L10 PtCo in P4/mmm ([001] axis strained uniaxially by +1%) was studied in PBEsol+DMFT, where its largest persistent d-electron local moment in the paramagnet equals 1.427 μB, its largest instantaneous d-electron local moment equals 1.857 μB and its quasiparticle mass enhancement equals 3.346.
MgHfNiZn in F-43m was studied in PBEsol+DMFT, where its largest persistent d-electron local moment in the paramagnet equals 0.074 μB, its largest instantaneous d-electron local moment equals 0.994 μB and its quasiparticle mass enhancement equals 1.143.
AlNiCoTi in F-43m was studied in PBEsol+DMFT, where its largest persistent d-electron local moment in the paramagnet equals 0.408 μB, its largest instantaneous d-electron local moment equals 1.592 μB and its quasiparticle mass enhancement equals 1.557.
Within PBEsol+DMFT, Pt3Fe2 in I4/mmm (at the lattice parameters of Fe2Ni3) is found to have a largest persistent d-electron local moment in the paramagnet of 1.001 μB, a largest instantaneous d-electron local moment of 2.000 μB and a quasiparticle mass enhancement of 1.891.